Simulation summary

| Formula | Space group | System | Method | Remark | Result |
|---|---|---|---|---|---|
| GeHf2N4 | P21/m | at 5 GPa | DFT-PBEsol | - | cell parameter a 8.480 angstrom; cell parameter along the b axis 3.322 angstrom; c-axis length 7.764 angstrom; crystal density 8.247 g/cm^3; nearest-neighbor distance averaged over all atoms 1.928 angstrom; avg. NN distance at the Hf site (4 neighbors) 2.039 angstrom |
| SnSiO4 | Cmmm | -0.5% uniaxial strain along [001] | DFT-PBE | - | longest O–X distance (X = first-shell neighbor) 2.297 angstrom; mean ε_trans 0.157 % |
| cubic Na₂PbClF₆ | Fm3̄m, No. 225 | - | PET-MAD-S 1.6 (machine-learned potential) | - | minimum optical phonon frequency ω_min at the Γ point (imaginary modes negative) -125.6 cm^-1 |
| orthorhombic NbV₃O₈ | Pmmm, No. 47 | - | DFT-PBEsol | - | D(E) averaged from about 0.4 eV below to about 0.4 eV above EF 0.546 states/eV per atom; electron spin polarization in an energy window around EF 79.29 %; largest local spin magnetic moment μ_spin 1.013 μ_B |
| trigonal Co₂Pd | P3̄m1, No. 164 | uniaxial [0001] strain of +1.5% | MEAM (force field) | - | E_strained − E_unstrained 2.568 meV per atom; uniaxial normal stress (compression negative) 4.423 GPa |
| CdSSe4 | Pmn21 | - | HSE06@PBE | - | calculated Eg (direct) 1.325 eV |
| rhombohedral PdAu | R3̄m, No. 166 | biaxially strained by +2.4% in the (0001) plane | DFT-PBE | - | D(E) averaged from about 0.2 eV below to about 0.2 eV above EF 0.670 states/eV per atom; ⟨vF⟩ 4.730 10⁵ m/s; mean in-plane normal stress in the tension-positive convention 4.460 GPa |
| orthorhombic ordered In₁.₅Al₀.₅NSb | Pmm2, No. 25 | - | PET-OMAD-S (machine-learned potential) | - | Hill-averaged shear modulus GH 10.46 GPa; modulus of elasticity (Hill average) 29.78 GPa |
| monoclinic SnWO₅ | Pm, No. 6 | - | DFT (LDA) | doubtful: it includes the strain energy of another functional's geometry | formation energy from the elements -2.10 eV atom⁻¹ |
| GeTi2O6 | C2 | - | DFT-r2SCAN | - | me* 1.98 m₀ |
| In4SeS3 | Pm | - | DFT-PBEsol | - | formation energy from the elements -0.52 eV atom⁻¹ |
| trigonal Ta₄CN | P312, No. 149 | - | DFT-PBEsol | - | volume 13.4 Å³ per atom |
| GaAlN2 | P3m1 | at 0.5 GPa | DFT-PBE | without LO-TO splitting | highest-frequency Γ mode without LO–TO splitting 687 cm^-1 |
| monoclinic Al₆P₂As₃Sb | Cm, No. 8 | - | PET-OMAD-S (machine-learned potential) | - | Hill-averaged shear modulus GH 36.11 GPa; modulus of elasticity (Hill average) 92.07 GPa; VRH Poisson's ratio 0.275; Vickers hardness HV from an empirical formula 5.452 GPa; isotropic aggregate VP 5.812 km/s; shear sound speed (polycrystalline) 3.238 km/s |
| rhombohedral ordered Sc₀.₈In₀.₂N | R3̄m, No. 166 | - | DFT-r2SCAN | - | harmonic average of the effective mass of holes over crystal directions 0.400 m₀ |
| Fe2PtNi | P2/m | - | DFT-PBE | - | cell parameter a 4.466 angstrom; cell parameter along the b axis 2.663 angstrom; c-axis length 4.525 angstrom; crystal density 11.89 g/cm^3; nearest-neighbor distance averaged over all atoms 2.600 angstrom; angle between the a and c axes of the conventional cell 108.4 deg |
| orthorhombic YAgSTe | Pmm2, No. 25 | - | DFT-r2SCAN | - | calculated Eg (direct) 0.893 eV |
| hexagonal ordered In₀.₅Ga₀.₅Se₀.₅Te₀.₅ | P6̄m2, No. 187 | - | PBE+D3(BJ) | - | formation energy from the elements -0.39 eV atom⁻¹ |
| rhombohedral BiGaSe₂Te | R3m, No. 160 | - | PBEsol+D3(BJ) | doubtful: it includes the strain energy of another functional's geometry | formation energy from the elements -0.29 eV atom⁻¹ |
| trigonal WSnS₂Se₂ | P3m1, No. 156 | - | r²SCAN+rVV10 | - | D(E) averaged from about 0.2 eV below to about 0.2 eV above EF 0.209 states/eV per atom |
| γ-Ge₃N₄ | - | ε = +3% along [001], all other strain components zero | HSE06@PBE | - | calculated Eg (direct) 2.948 eV |
| hexagonal Ni₂Ge | P6₃/mmc, No. 194 | in the Pt₂Ge lattice | DFT-PBEsol | - | D(E) averaged from about 0.2 eV below to about 0.2 eV above EF 0.859 states/eV per atom; largest local spin magnetic moment μ_spin 0.000 μ_B |
| monoclinic HfGe₃Si₂N₈ | Pm, No. 6 | - | PET-MAD-S 1.6 (machine-learned potential) | - | formation energy from the elements -0.74 eV atom⁻¹ |
| YCo3B2 | P6/mmm | - | DFT-PBE | - | formation energy from the elements -0.49 eV atom⁻¹ |